Simulation summary

Hf1 Mg3 Pt6 Ti2 (space group No. 65) by PBEsol+DMFT → highest long-lived on-site d-electron moment in the paramagnetic (PM) phase 0.430 μB, maximum instantaneous local moment of a d shell 1.639 μB, quasiparticle mass enhancement factor m*/m_b 1.322
O2 Sn1 Zn1 (space group No. 59) by PBEsol → softest optical mode frequency at q = 0 (negative if unstable) -47.60 cm-1
Cl2 O1 (space group No. 141), at 1 GPa by EV93 (remark: doubtful) → harmonic average of the effective mass of holes over crystal directions 3.032 m_e
KHgF3 (space group Pm-3m) by PBEsol → E_f -1.92 eV atom⁻¹
HfSnS2Te2 (space group P-3m1) by LDA (VWN) → DOS within ~0.2 eV of E_F 0.213 states/eV per atom
Au4 Cu4 Ru1 (space group No. 139) by SevenNet-l3i5 (machine-learned potential) (remark: doubtful: it relaxed to a cell whose proportions differ from the given one's by over 8%) → polycrystalline shear modulus in the Voigt-Reuss-Hill approximation 22.93 GPa, Young's modulus (Voigt–Reuss–Hill average) 65.22 GPa, elastic constant C11 176.8 GPa, elastic constant C12 127.5 GPa, elastic constant C13 129.8 GPa, elastic constant C33 143.5 GPa
Pd8 Tl1 (space group No. 139) by HSE06 → calculated band gap E_g 0.00 eV
As3 B1 In2 (space group No. 139) by HSE06 → calculated band gap E_g 0.00 eV
AuBGeS4 (space group I-4) by PET-MAD-S 1.6 (machine-learned potential) → softest optical mode frequency at q = 0 (negative if unstable) 32.77 cm-1
Hf2 Mo1 Pt1 (space group No. 123) by PBEsol → softest optical mode frequency at q = 0 (negative if unstable) 84.76 cm-1
Hf1 S4 Sn1 (space group No. 12), +1.5% biaxial strain in the (100) plane by rev-vdW-DF2 → mean atomic volume 23.1 Å3/atom
La2 O2 Si1 (space group No. 139) by PBEsol → DOS within ~0.2 eV of E_F 0.842 states/eV per atom, polycrystalline shear modulus in the Voigt-Reuss-Hill approximation 28.04 GPa, Young's modulus (Voigt–Reuss–Hill average) 72.55 GPa, elastic constant C11 112.2 GPa, elastic constant C12 47.21 GPa, elastic constant C13 35.66 GPa